Computed values

We ran HSE06 on garnet-type Co₃Al₂Si₃O₁₂ and found that its calculated min. direct gap is 5.04 eV. We ran r²SCAN on NdHg2 (P6/mmm) and found that its wavelength of the reflectance dip is 470 nm and its reflectance at the dip is 47 %. We ran r²SCAN on La₂HfCo₉ (R3̄m) and found that its modulus of the La atomic spin moment with SO coupling is 0.27 μ_B, its modulus of the Hf atomic spin moment with SO coupling is 0.40 μ_B and its total spin magnetization with SOC is 11.57 μB per formula unit. When NiRh₂PtAl₄ (R3̄m) is calculated with r²SCAN, the per-atom electron population of the occupied Ni(3d) states is 9.0, the centroid of the occupied Ni 3d PDOS (EF = 0) is -2.31 eV, the per-atom electron population of the occupied Rh(4d) states is 8.6, the centroid of the occupied Rh 4d PDOS (EF = 0) is -3.38 eV, the per-atom electron population of the occupied Pt(5d) states is 9.0 and the centroid of the occupied Pt 5d PDOS (EF = 0) is -4.81 eV. When BaSrLaBiO₆ (Pc) is calculated with r²SCAN, the calculated band gap is 2.74 eV. When TlBiCd₂O₆ (P2₁/c) is calculated with r²SCAN, the main component Vzz of the EFG tensor at Cd is -9.61 ×10²¹ V/m² and the η of the EFG at Cd is 0.29. We ran r²SCAN on K2CeCu2S4 (C2/m) and found that its energy offset between the first and second valence bands is 0.25 eV. We ran r²SCAN on Pd₈GeTe₂ (C2/m) and found that its heat of formation is -0.33 eV atom⁻¹.